DFT results

Task: estimate the DFT (r2SCAN) result for TaMg2O4 [Cm, no. 8].
Answer: density 6.17 g/cm³, energy above competing phases 82 meV/atom and cohesive energy 6.16 eV/atom

Q: What does r2SCAN+rVV10 give for SnZn4P4 [P42/nmc, no. 137] (no spin)?
A: The density is 4.68 g/cm³ and the cohesive energy is 2.96 eV/atom.

Task: estimate the r2SCAN+rVV10 result for Ga2HgS2 [C2/m, no. 12].
Answer: density 5.91 g/cm³, energy above competing phases 79 meV/atom and cohesive energy 3.13 eV/atom

Task: estimate the PBE0 result for CaHfB2O6 [R3, no. 146].
Answer: energy of formation -3.07 eV/atom

Task: estimate the r2SCAN+rVV10 result for CoBSe3 [C2/m, no. 12].
Answer: energy of formation -0.15 eV/atom

Task: estimate the DFT (r2SCAN) result for Bi4Sn3Ba3 [P21/m, no. 11].
Answer: volume 37.9 Å³/atom

Q: What does r2SCAN+U give for ordered Sr0.25Ca0.75MnO3 [Pmc21, no. 26]?
A: The volume is 10.5 Å³/atom.

Task: estimate the DFT (r2SCAN) result for a Ru2O5(100) slab [C2/c, no. 15].
Answer: surface energy 1.10 J/m2